Calculated properties

| crystal | space group | system | functional | remark | result |
|---|---|---|---|---|---|
| PtAgCuAl9 | P4mm | neutral C at an interstitial site, 48-atom supercell, referenced to the pure elements | DFT-PBEsol | doubtful | E_form 1.32 eV |
| Sn2F3Cl | P213 | Cl-site S, 1 out of 4 | DFT-r2SCAN | - | calculated widest band gap in the vicinity of the Fermi level 3.123 eV; calculated highest occupied to lowest unoccupied eigenvalue gap 0.000 eV |
| Mg2LaInSi | I4mm | (100) surface plane, 8.8-Å-thick slab | DFT-HSE06 | - | calculated VBM–CBM gap 0.00 eV |
| MgRh2Zn3 | P21/m | (010) surface, 8.1 Å film | mBEEF | - | electronic DOS in a window of about ±0.2 eV centered on the Fermi energy 0.457 states/eV per atom |